[HSE06, as a correction to r2SCAN+rVV10] Zn₂Cd₂Te₃Se (#5), (111̄)-oriented surface: ionisation energy by HSE06 at the most stable face = 5.73 eV, electron affinity by HSE06 = 3.87 eV
[HSE06, as a correction to r2SCAN+rVV10] HgZn₈OHSe₈Cl (#11), (001)-oriented surface: ionisation energy by HSE06 at the most stable face = 7.25 eV, electron affinity by HSE06 = 5.25 eV
[HSE06, as a correction to r2SCAN+rVV10] MgCs₂Te₂ (#72), (010)-oriented surface: ionisation energy by HSE06 at the most stable face = 3.92 eV, electron affinity by HSE06 = 0.80 eV